compound	space group	system	functional	result
TiNi3Ge2	P63/mmc	-2.4% uniaxial strain along [0001]	r2SCAN	density of states within about 0.4 eV of the Fermi level 0.656 states/eV per atom; energy relative to the unstrained cell 5.192 meV/atom; uniaxial stress, positive in tension -5.603 GPa
Hf2Ta2S5Se3	P3m1	at 3 GPa	rev-vdW-DF2	density of states within about 0.4 eV of the Fermi level 0.350 states/eV per atom
Ti₂Nb₂WRu₃	I4mm, #107	-	r²SCAN+rVV10	density of states within about 0.4 eV of the Fermi level 0.529 states/eV per atom
Cu₃AgAl₃	P1, #1	P1 site ordering, fraction of unlike pairs = 50%	r2SCAN	density of states within about 0.4 eV of the Fermi level 0.266 states/eV per atom
Sn₄Si₇C	Pm, #6	+2% (010) biaxial strain	r2SCAN	density of states within about 0.4 eV of the Fermi level 0.125 states/eV per atom; energy relative to the unstrained cell 8.609 meV/atom; mean in-plane stress, positive in tension 3.117 GPa
Hf₂ZrPd₄Ge₂Si₂	Immm, #71	-	BEEF-vdW	density of states within about 0.4 eV of the Fermi level 0.362 states/eV per atom
Mn₂Ga₂Si	P3̄m1, #164	NSP calculation	r2SCAN	density of states within about 0.4 eV of the Fermi level 1.234 states/eV per atom
NbMoCo	Cm	at 7.5 GPa	HSE06	density of states within about 0.4 eV of the Fermi level 0.616 states/eV per atom
Sn₃Cd₄S₃Se₄	R3m, #160	keeping the Sn₃Ge₄S₃Se₄ lattice	r2SCAN	density of states within about 0.4 eV of the Fermi level 0.073 states/eV per atom
C₈H₆N₂O₂Te₄	P1̄, #2	-3% (010) biaxial strain	HSE06+D3(BJ)	density of states within about 0.4 eV of the Fermi level 0.066 states/eV per atom
Sc₄Ni₆SiGe	P3̄m1, #164	[112̄0] axis strained uniaxially by +1.6%	mBEEF	density of states within about 0.4 eV of the Fermi level 0.560 states/eV per atom
Mo₄NiGaS₈	F4̄3m, #216	-	optB86b-vdW	density of states within about 0.4 eV of the Fermi level 0.467 states/eV per atom